First-principles data

## amorphous In-Ga-Zn oxide (In:Ga:Zn = 4:1:1), O atom (bonded to 2 In and 1 Ga; to 3 In and 1 Ga without the defect; 3.39 Å from the defect) at an O vacancy with one H 4.0 Å away (charge -1; as H on metal; the missing O was bonded to 4 In; the metals nearest to the vacant site are In at 1.7 Å, In at 1.9 Å, In at 2.0 Å, Zn at 3.7 Å and Ga at 3.8 Å)
r²SCAN results
remark: not checked against measurements; a learned potential made the glass; metals trap two of the electrons, and in HSE06 such forms are almost never as stable as charge +1; without the cell's charged background, about 0.2 eV higher per unit of positive charge; with the core hole its sign may differ
initial-state O 1s binding-energy shift (relative to its element's mean in the defect-free film): 0.24 eV
initial-state O 1s binding-energy shift (relative to the same atom without the defect): -0.25 eV

## ZB gallium arsenide, vanadium substituting for Ga, charge -1, spin 3/2, about C3v symmetry, nucleus: As with 4 Ga at 2.44 to 2.45 Å, 6.31 Å from the atom with the most spin, mean of 3 alike
r2SCAN on HSE06 geometries results
net spin on the atom (in its Voronoi cell): 0.012 electrons

## a free-standing (010) film of 6 cation layers cut from polar orthorhombic (Pca21) ZrO2, polar axis c, 2×1 cell, bare, doped with 1 Ge for Zr per 54 Å² cell, dopants in the second cation layer
r2SCAN on r2SCAN+rVV10 geometries results
remark: the same calculation in r2SCAN+rVV10 missed its lab check
segregation energy from the film's middle (negative if favorable): -0.323 eV per Ge

## the reaction Al(N(CH3)2)2(CH3O)* → Al(N(CH3)2)2* + CH3O* on Al-terminated D023-ZrAl3(110)
harmonic transition-state theory on optB88-vdW//rev-vdW-DF2 results
remark: the same calculation in rev-vdW-DF2 missed its lab check on barriers
log10 of the forward rate constant in s⁻¹ (200 °C): 5.7
log10 of the forward rate constant in s⁻¹ (300 °C): 7.1
log10 of the forward rate constant in s⁻¹ (400 °C): 8.1
log10 of the backward rate constant in s⁻¹ (300 °C, per site at unit coverages): 7.3
log10 of the reaction probability per collision from the gas (300 °C): 0.0

## reaction Ru(EtCp)(dmpd)* → Ru(EtCp)* + dmpd* on Ru(10-15) precovered with 11.8 H per nm², 1.69 nm² cell, dmpd: 2,4-dimethylpentadienyl
RPBE//rev-vdW-DF2 results
remark: the clean surface was searched harder than the layer
energy of the transition state less that on the clean surface, both relative to the gas: 1.96 eV

## bare Ta(110), reaction Et* + H* → C2H6 (ligand's removal by adsorbed hydrogen; following C2H6 → Et* + H*), 1.23 nm² cell
RPBE//r2SCAN+rVV10 results
remark: not checked against measurements
reaction energy (to the separated products): 0.53 eV
reaction energy (to the adsorbed products, before desorption): 0.72 eV
desorption energy of the gaseous product: -0.19 eV

## amorphous InZnO_x (In/Zn = 2/1), O atom (bonded to 4 In; 3.48 Å from the defect) at an O vacancy holding one H (charge +1; as H on metal; the missing O was bonded to 2 In and 2 Zn; nearest metals Zn at 1.8 Å, Zn at 2.0 Å, In at 2.1 Å, In at 3.0 Å and In at 3.7 Å)
r²SCAN results
remark: such values missed their lab check; a learned potential made the glass; includes a lasting rearrangement of the glass
quadrupole coupling C_Q of ¹⁷O: 1.65 MHz
field-gradient asymmetry η: 0.74

## vacuum-separated ZrO₂ (101) slab containing 6 cation planes and constructed from the tetragonal structure (space group P42/nmc), indexed on a 3.6 × 3.6 × 5.2 Å cell, with 2 H2O taken up on each face, doped with 2 Gd for Zr and 1 O vacancy per 45 Å² cell, dopants in the outermost cation layer
r2SCAN+rVV10 results
remark: not checked against measurements
solution energy (taking up bixbyite Gd2O3 and giving off monoclinic ZrO2): -0.719 eV per Gd